First-principles data

Formula  Space group  Case  Method  Remark  Result
C20H17ClN2O4  P1  at 4 GPa  SCAN  doubtful  effective mass of electrons 4.17 m0
Sr4RhAg3  R-3m  -  WC  -  density of states N(E) averaged over approximately E_F ± 0.2 eV 0.536 states/eV per atom
Y8C2BiAs3  Amm2  -  r²SCAN  -  calculated VBM–CBM gap 0.00 eV
Mn2FeNi2CoAl2  P-4m2  -  r²SCAN  doubtful: the cells may be in different spin or electronic states, so their differences needn't come from the stated change  density of states N(E) averaged over approximately E_F ± 0.2 eV 0.409 states/eV per atom; spin polarization P close to the Fermi level 92.28 %; highest spin magnetic moment among all atomic sites 3.263 μ_B
RhIn2  Fm-3m  -  PBEsol+DMFT  -  calculated VBM–CBM gap 0.00 eV
Sr6In2O  Fm-3m  -0.5% uniaxial strain along [111]  r²SCAN  -  density of states N(E) averaged over approximately E_F ± 0.2 eV 1.124 states/eV per atom; energy relative to the unstrained structure 0.135 meV atom⁻¹; σ (uniaxial, tension positive) -0.266 GPa
PdCoNi6  Pmm2  -  GGA-PBEsol  -  formation energy from the elements 0.04 eV atom⁻¹
ordered Hf0.5Zr0.5Si  P4/mmm  -  GGA-PBEsol  -  calculated VBM–CBM gap 0.00 eV
Sc2RuIr  Fm-3m  -  rev-vdW-DF2  -  elastic stiffness c44 70.16 GPa; isotropic Poisson ratio (VRH) 0.298; aggregate compressional wave velocity V_P 5.254 km s⁻¹; shear sound speed (polycrystalline) 2.820 km s⁻¹; Θ_D (elastic) 369.5 K
C10H10I4N2Pt  C2/m  -  optB88-vdW  doubtful: it includes the strain energy of another functional's geometry  formation energy from the elements -0.14 eV atom⁻¹
SrZn4Ge3  P4/mmm  -  HSE  without LO-TO splitting  highest optical phonon frequency at Γ 239 1/cm
C42H24N16S2  P-1  -  DFT-LDA  -  density of states N(E) averaged over approximately E_F ± 0.4 eV 0.067 states/eV per atom
La3FeIn  Pm-3m  -  PET-OMat-S (machine-learned potential)  -  frequency of the lowest Γ-point optical mode (negative values denote imaginary frequencies) -125.4 1/cm
ordered MoS0.5SeTe0.5  P3m1  +3% biaxial strain in the (0001) plane, other dimensions held  HSE03  -  calculated VBM–CBM gap 0.26 eV
BaV5O8  P4/m  -  GGA-PBEsol  -  incompressibility 199 GPa
double perovskite Ba2MgUO6  -  +3% biaxial strain in the (111) plane, other dimensions held  HSE  -  calculated minimum direct band gap 3.892 eV
MoMnPt4Al2  P4mm  -  PBEsol+DMFT  -  highest long-lived on-site d-electron moment in the paramagnetic (PM) phase 3.677 μ_B; maximum short-time (τ = 0) d-shell moment 3.809 μ_B
TiSe2  C2/m  -  HSE  -  average Se-site bond length (first coordination sphere) 2.508 Å
LuSF  R-3m  +3.38% shear strain between [0001] and [11-20]  GGA-PBEsol  -  orientationally averaged effective hole mass (harmonic average) 0.500 m0; energy relative to the unstrained structure 1.857 meV atom⁻¹; shear stress τ 0.987 GPa
KHSeO3  P-1  -  HSEsol  -  calculated minimum direct band gap 5.864 eV
ordered Mg0.2Zn0.8S0.2Se0.8  I-4m2  -  evGW0@r²SCAN  -  calculated VBM–CBM gap 2.98 eV
Si2H8N2  P21/c  at 2 GPa  evGW0@r²SCAN  -  calculated VBM–CBM gap 5.19 eV
TlH2N  P21/m  +0.5% biaxial strain in the (001) plane  HSE  -  calculated minimum direct band gap 1.894 eV
ordered In0.25Al0.75P0.625As0.375  P3m1  -  HLE17  -  orientationally averaged effective hole mass (harmonic average) 0.359 m0